DFT results

With rev-vdW-DF2, we obtain for the band of the antisymmetric N-H stretch of NH2 bonded to Hf (2 modes per cell) at the reacting site after the step N-Hf(NH2)(NEtMe)2* + NH3 → N-Hf(NH2)2(NEtMe)* + HNEtMe (earlier: Hf(NEtMe)4 binds at N-H and loses NEtMe as HNEtMe, then NH3 replaces the grafted group's NEtMe with NH2, releasing HNEtMe) on β-Si₃N₄(0001) with 6.0 NH₂/nm² and 6.0 NH/nm² (computational cell 1.5 nm² in area) (remark: the product may have lower forms) a mean length of the stretching bonds of 1.022 Å.

With rev-vdW-DF2, we obtain for the band of the Si-O stretch of O bonded to B and Si (mixed with the B-O stretch of O bonded to B and Si; the lower in wavenumber of 2 such; one mode per cell) at the reacting site after the step B-O-H* + Hf(NMe2)4 → B-O-Hf(NMe2)3* + HNMe2 (earlier: BCl3 binds at O-H and loses Cl as HCl, then H2O replaces the grafted group's Cl with OH, releasing HCl (twice)) on low-cristobalite SiO₂(101) (single-silanol coverage: 4.9 nm⁻²) (computational cell 1.6 nm² in area) (remark: the product may have lower forms) a mean length of the stretching bonds of 1.628 Å.